Computed values

RPBE ΔSCF on r2SCAN+rVV10 geometries run on gaseous benzaldehyde, C atom (bonded to H and 2 C; C-C 1.38 to 1.39 Å; one of 2 alike), molecule in vacuo finished: EB(C 1s) (E_vac = 0, calibrated to one experimental line) = 290.62 eV, EB(C 1s) − EB(C 1s of C bonded to 4 H in gas-phase CH4) = -0.22 eV
RPBE + dilute-defect thermodynamics run on rhodium aluminide (Pm-3m), Al antisite on the Rh site (remark: not checked against measurements) finished: Arrhenius formation energy at 300 °C at exact stoichiometry = 2.79 eV, effective formation energy at 300 °C with 0.2 at.% excess Al = 1.28 eV, effective formation energy at 300 °C with 0.2 at.% excess Rh = 4.31 eV